Computed values

HSE06 on r2SCAN geometries run on amorphous 1:1:4 indium-gallium-zinc oxide, O atom (neighbours Ga at 1.82 Å (which has 3 O), Zn at 1.93 Å (5 O), Zn at 1.94 Å (4 O); 2.26 Å from the defect) at an O vacancy holding one H (charge 0; as H on metal; the missing O was bonded to 2 Ga and 2 Zn; nearest metals Ga at 1.8 Å, Zn at 1.8 Å, Zn at 2.5 Å, Ga at 2.6 Å and Zn at 3.3 Å) (remark: not checked against measurements; a learned potential made the glass; it may ionize in a larger cell; this form is never the stable one in HSE06) finished: A_iso(¹⁷O) = -32.9 MHz, ¹⁷O hyperfine principal value (smallest in magnitude) = -15.9 MHz, ¹⁷O hyperfine principal value (intermediate in magnitude) = -16.2 MHz, ¹⁷O hyperfine tensor eigenvalue of greatest magnitude = -66.6 MHz
LAK on r2SCAN geometries run on amorphous In-Ga-Zn oxide (In:Ga:Zn = 3:2:1), O atom (neighbours Ga at 1.85 Å (which has 4 O), In at 2.07 Å (4 O), In at 2.22 Å (5 O); 2.97 Å from the defect) at an O vacancy holding one H (charge 0; as H on metal; the missing O was bonded to 4 In; nearest metals In at 2.1 Å, In at 2.1 Å, In at 2.1 Å, In at 2.6 Å and In at 2.9 Å) (remark: not checked against measurements; a learned potential made the glass; it may ionize in a larger cell; this form is never the stable one in HSE06) finished: A_iso(¹⁷O) = -20.1 MHz, ¹⁷O hyperfine principal value (smallest in magnitude) = -10.7 MHz, ¹⁷O hyperfine principal value (intermediate in magnitude) = -10.8 MHz, ¹⁷O hyperfine tensor eigenvalue of greatest magnitude = -38.9 MHz
r2SCAN run on amorphous 1:4:1 indium-gallium-zinc oxide, O atom (neighbours Ga at 1.83 Å (which has 4 O), Zn at 1.98 Å (5 O), In at 2.12 Å (5 O); 3.23 Å from the defect) at an O vacancy holding one H (charge 0; as H on metal; the missing O was bonded to 1 In, 1 Ga and 1 Zn; nearest metals In at 1.9 Å, Ga at 1.9 Å, Zn at 2.3 Å, Ga at 3.5 Å and Ga at 3.7 Å) (remark: not checked against measurements; a learned potential made the glass; it may ionize in a larger cell; this form is never the stable one in HSE06) finished: A_iso(¹⁷O) = -62.9 MHz, ¹⁷O hyperfine principal value (smallest in magnitude) = -56.2 MHz, ¹⁷O hyperfine principal value (intermediate in magnitude) = -56.5 MHz, ¹⁷O hyperfine tensor eigenvalue of greatest magnitude = -76.0 MHz
LAK on r2SCAN geometries run on amorphous InGaZnO4 of low density (5.24 g/cm³), O atom (neighbours Ga at 1.84 Å (which has 3 O), Zn at 1.99 Å (4 O), In at 2.04 Å (4 O); 3.5 Å from the defect) at an O vacancy holding one H (charge 0; as H on metal; the missing O was bonded to 2 In, 1 Ga and 1 Zn; nearest metals Zn at 1.7 Å, Ga at 1.9 Å, In at 2.3 Å, In at 2.6 Å and In at 3.9 Å) (remark: not checked against measurements; a learned potential made the glass; this form is never the stable one in HSE06) finished: A_iso(¹⁷O) = -70.5 MHz, ¹⁷O hyperfine principal value (smallest in magnitude) = -57.9 MHz, ¹⁷O hyperfine principal value (intermediate in magnitude) = -58.6 MHz, ¹⁷O hyperfine tensor eigenvalue of greatest magnitude = -95.0 MHz